Calculated properties

crystal  space group  system  functional  remark  result
ordered Sn₀.₅Ge₀.₅Se  P2₁/m  2D sheet, 2-layer stack  HSE  -  EA 3.41 eV
GeHf₂  I4/mcm  Hf-site Re (Re_Hf), site fraction 1/16  r²SCAN+SOC  doubtful: it includes the strain energy of another functional's geometry  substitution energy 1.52 eV
BaSn₂Te₃  P1̄  -  PET-OMAD-S (machine-learned potential)  -  formation enthalpy -0.73 eV per atom
KSnF3  P21/m  Na substituting for K, 1 in 6  r²SCAN+SOC  -  substitution energy 0.41 eV
Pt4NiCu5  C2/m  (100) surface, 13.0 Å film  HSE  doubtful  work function Φ 4.96 eV
AgB₂Ba₂S₆  C2/m  -  r²SCAN+D3(BJ)  -  D(E) averaged from about 0.4 eV below to about 0.4 eV above EF 0.131 states/eV per atom
BGa₂N₂P  Imm2  -  HSE  -  calculated band gap 2.12 eV
ordered Cd₀.₈Hg₀.₂S₀.₄Se₀.₆  P1  S-site Te (Te_S) (next to 4 Cd), site fraction 1/6  r²SCANh  -  calculated largest eigenvalue gap in the neighborhood of the Fermi level 1.248 eV; calculated energy gap between occupied and unoccupied states 1.248 eV
AlMg₃Zn (110)  C2/m  t_film = 12.5 Å  HISS  -  D(E) averaged from about 0.2 eV below to about 0.2 eV above EF 0.356 states/eV per atom
BaCo₂S₃  Cmcm  S-site As (As_S) (4-fold site), site fraction 1/12  GGA-PBEsol  -  substitution energy 0.65 eV
TaNbZn2  P4mm  -  GGA-PBEsol  -  V/N 16.3 Å³/atom
CuScY (101)  P4/nmm  t_film = 11.1 Å  HSE  -  D(E) averaged from about 0.2 eV below to about 0.2 eV above EF 0.782 states/eV per atom